Simulation summary

compound	symmetry	case	functional	remark	principal ²⁹Si hyperfine value (smallest in size) [MHz]	principal ²⁹Si hyperfine value (middle in size) [MHz]	principal ²⁹Si hyperfine value (largest in size) [MHz]
diamond cubic Si	Fd-3m	Ir on Si's site, charge 0, spin 1/2, about C3v symmetry, nucleus: Si with 1 Ir at 2.31 Å and 3 Si at 2.35 to 2.39 Å, 2.31 Å from the atom with the most spin, mean of 3 alike	HSE06 hybrid DFT	rough, as it's sensitive to the k-mesh; the isotropic part lacks core polarization	2.12	3.79	-5.69
4H-silicon carbide	-	B_C–O_C, 4H polytype, charge 0, spin 1/2, on the hexagonal site of C and the quasi-cubic site of C, about Cs symmetry, nucleus: Si with 4 C at 1.86 to 1.89 Å, 2.9 Å from the atom with the most spin, mean of 2 alike	HSE06 hybrid DFT	the isotropic part lacks core polarization	-38.7	-39.7	-45.1